DFT results

DFT (r2SCAN) run on reduced-density amorphous InGaZnO₄ (ρ = 5.24 g cm⁻³), O atom (bonded to 1 In and 2 Zn; to 2 In and 2 Zn without the defect; 1.67 Å from the defect) at interstitial H (charge -1; as a hydroxyl; nearest metals Ga at 2.5 Å, Zn at 2.5 Å, In at 2.7 Å, Zn at 3.0 Å and In at 3.1 Å) (remark: not checked against measurements; a learned potential made the glass; it may ionize in a larger cell; metals trap two of the electrons, and in HSE06 such forms are almost never as stable as charge +1; includes a lasting rearrangement of the glass; without the cell's charged background, about 0.2 eV higher per unit of positive charge; with the core hole its sign may differ) finished: initial-state contribution to the O 1s binding energy shift from the average over O atoms in the defect-free film = -0.40 eV, initial-state contribution to the O 1s binding energy shift, referenced to the same atom with no defect present = -0.94 eV
transition-state theory on rev-vdW-DF2//r²SCAN+rVV10 run on hydroxylated (0001) surface of α-Al₂O₃ with a bridging OH density of 15.3 nm⁻², reaction O-HfCl3* + H2O → O-HfCl2(OH)* + HCl (co-reactant's ligand exchange; following O-H* + HfCl4 → O-HfCl3* + HCl; the grafted Hf is bonded to one O and two OH of the surface), cell cross-section 1.37 nm² parallel to the surface (remark: r2SCAN+rVV10 missed its lab check on barriers; the products lie above the transition state) finished: log10 r (r in s⁻¹ per free site), from the gas phase at 1 Torr and 100 °C = 4.0, log10 r (r in s⁻¹ per free site), from the gas phase at 1 Torr and 200 °C = 3.9, log10 r (r in s⁻¹ per free site), from the gas phase at 1 Torr and 300 °C = 3.8, log10 r (r in s⁻¹ per free site), from the gas phase at 1 Torr and 400 °C = 3.8, log k (base 10, s⁻¹) referenced to the adsorbed state, T = 100 °C = 5.5, log k (base 10, s⁻¹) referenced to the adsorbed state, T = 200 °C = 7.1
DFT-PBEsol run on α-cristobalite SiO₂(101) slab bearing 4.9 single silanols (≡Si-OH) per square nanometer of surface, band of the antisymmetric Si-H stretch of SiH2 bonded to I and O (one mode per cell) at the reacting site before the step O-SiH2I* + H2O → O-SiH2(OH)* + HI (earlier: SiH2I2 binds at O-H and loses I as HI), cell covering 1.6 square nanometres (remark: not checked against measurements) finished: infrared intensity per cell for polarization perpendicular to the surface = 10 km/mol
ωB97M-V//r²SCAN+rVV10 run on amorphous HfO₂ with 6.7 OH/nm², reaction O-[C6H11]* + Ru(EtCp)2 → O-Ru(EtCp)* + [C6H11]EtCp (Ru(EtCp)2 = bis(ethylcyclopentadienyl)ruthenium) at a full inhibitor layer of 3-hexyne (bound by hexyne + H* → C6H11*; 2.5 per nm²), cell footprint 1.19 nm² (remark: not checked against measurements; an unconfirmed saddle; one patch of a glass that a learned potential made) finished: transition-state energy relative to the separated reactants = 3.08 eV, activation energy Ea referenced to the adsorbed state = 3.98 eV
RPBE ΔSCF on r²SCAN+rVV10 geometries run on Mo(110), with half a layer of O in threefold hollows (2×1), Al atom (bonded to 3 C, and to O of the surface) of intact adsorbed AlMe3, coverage 0.89 per nm² (remark: not checked against measurements; at best metastable, as a reacted form is lower) finished: core-level Al 2p3/2 binding-energy shift (relative to Al bonded to 3 C in gaseous AlMe3, after adding the adsorbate-free surface's work function) = -1.50 eV
DD-r²SCAN run on silicon, Te substitutional, most stable configuration of each charge state finished: relaxation volume ΔV_rel of the +2 charge state, Fermi energy at the valence band edge = 13.7 Å^3, relaxation volume of the defect with charge +2, electron chemical potential at the CBM = 8.2 Å^3, rate of change of the formation energy with equibiaxial tensile strain in (001), charge +2, Fermi level at the top of the valence band = -107 meV/%, dE_f/dε (uniaxial stress ∥ [110], tensile ε > 0, q = +2, EF = E_VBM) = -50 meV/%
r²SCAN ΔSCF run on metal-insulator-metal stack (amorphous HfO₂, TiN(001) electrodes, O excess of 5.2 atoms/nm²), O atom (bonded to 1 Ti at 1.74 Å and 1 Hf at 2.12 Å with an angle of 151°; 1.7 Å from the defect's centre; 1.9 Å into the amorphous HfO2 from the electrode's outer plane) at a Ti vacancy (in the electrode's outer plane) in a stack (remark: atoms' shifts narrowly missed their lab check; one small model of the interface; the stack has a lower, rebuilt form; atoms move off their sites; the shift's zero is unsure by a few tenths of an eV) finished: ΔBE(O 1s) vs. the defect-free a-HfO₂ average at 3–5.5 Å from the metal = -0.69 eV
r²SCAN+rVV10//rev-vdW-DF2 run on bond scission of adsorbed CH₂CCH₂ that gives CH₂CCH* and H* on ruthenium (10-11) (remark: the same calculation in rev-vdW-DF2 missed its lab check) finished: transition-state energy relative to the adsorbed reactant = 0.22 eV, apparent activation energy relative to the gas-phase reactant = -3.05 eV
r²SCAN + T-matrix and Boltzmann transport run on zinc-blende GeSi (space group F-43m), Pd on Ge's site, ordered model, neutral, 1e20 defects/cm³ (remark: this method missed its lab check; rough, as its electronic state depends on the k-points; the real, disordered material conducts heat much less well; rough, as an atom is too loosely held to be harmonic) finished: mode-averaged phonon scattering rate at 0.5 THz due solely to defect-induced mass disorder = 0.0021 ns⁻¹, mode-averaged phonon scattering rate at 1 THz due solely to defect-induced mass disorder = 0.039 ns⁻¹, mode-averaged phonon scattering rate at 1.5 THz due solely to defect-induced mass disorder = 0.26 ns⁻¹, mode-averaged phonon scattering rate at 2 THz due solely to defect-induced mass disorder = 1.4 ns⁻¹, mode-averaged phonon scattering rate at 3 THz due solely to defect-induced mass disorder = 19 ns⁻¹, mode-averaged phonon scattering rate at 4 THz due solely to defect-induced mass disorder = 12 ns⁻¹